Simulation summary

compound, symmetry, case, theory, remark, surface formation energy [J/m2]
IrLaGe(112̄0), "P6₃/mmc, No. 194", 4.3 Å thin film, HISS, doubtful: it includes the strain energy of another functional's geometry, 1.21
AlSc₃N₄(010), "Pmmn, No. 59", 11.1 Å thin film, PET-OMAD-S (machine-learned potential), -, 1.20
monoclinic wolframite-type WCuO₄(010), -, 16.6 Å thin film, r²SCAN, not the ground state; doubtful: two programs disagree under PBEsol, 0.96
GaPdRhBa₂(100), "P4/nmm, No. 129", 8.9 Å thin film, vdW-DF2, doubtful: it includes the strain energy of another functional's geometry, 0.71
Hf4ZrC5, I4/mmm, "(110) surface, 6.9 Å film", HSE06, doubtful: it includes the strain energy of another functional's geometry, 1.85
CuAg₄(110), "Pmmm, No. 47", 4.5 Å thin film, r²SCAN+SOC, doubtful: it includes the strain energy of another functional's geometry, 0.99
RhCoPt2, R-3m, "(11-20) surface, 4.0 Å film", PBEsol, -, 2.51
SnPd₂Sc(101̄0), "P6₃/mmc, No. 194", 11.6 Å thin film, HSE06, doubtful: it includes the strain energy of another functional's geometry, 1.56
InAgAu(110), "I4mm, No. 107", 10.1 Å thin film, r²SCAN, -, 0.48
Co2AgSn4, R-3m, "(10-11) surface, 10.7 Å film", LDA, doubtful: it includes the strain energy of another functional's geometry, 1.12
chalcopyrite-ordered Ga₂AsSb(110), -, 8.4 Å thin film, HSE06, -, 0.58
Ir₂Mo(100), "Pnma, No. 62", 7.1 Å thin film, GAM, doubtful: it includes the strain energy of another functional's geometry, 3.11
Ga₂Zn₂Au₇(010), "Imm2, No. 44", 6.2 Å thin film, HSE06, doubtful: it includes the strain energy of another functional's geometry, 0.61
Pd2NiTe6, P-31m, "(10-10) surface, 6.0 Å film", SOGGA, doubtful: it includes the strain energy of another functional's geometry, 0.72
BeNaP(112̄0), "P6̄m2, No. 187", 20.1 Å thin film, MACE-MPA-0 (machine-learned potential), -, 1.02
FeTlBr₃(001), "Pnma, No. 62", 15.1 Å thin film, r²SCAN+rVV10, doubtful: it includes the strain energy of another functional's geometry, 0.22
Au₄Ca₅Ge(110), "P4/mmm, No. 123", 7.5 Å thin film, r²SCAN, -, 0.69
Cs2SbOF5, I4mm, "(100) surface, 6.3 Å film", r²SCAN+D3(BJ), -, 0.19
RuBa₃N₃(0001), "P6₃/m, No. 176", 10.9 Å thin film, HISS, doubtful: it includes the strain energy of another functional's geometry, 0.46
Fe5Co3Pd2, P4/mmm, "(101) surface, 5.4 Å film", r²SCAN, -, 2.39
Al₃RhIr₂Hf₃(101̄0), "P6̄2m, No. 189", 6.2 Å thin film, PBEsol, -, 2.41
CaCo2B2N, I4/mmm, "(100) surface, 5.1 Å film", r²SCAN+rVV10, -, 2.35
MnV₂Ti(100), "Immm, No. 71", 5.8 Å thin film, PBEsol, -, 2.97
AlCr₅(110), "P4/mmm, No. 123", 8.1 Å thin film, PBEsol, doubtful, 3.00